## BAl₃As₃Sb [Ima2]
PBEsol results
formation energy from the elements: -0.1 eV per atom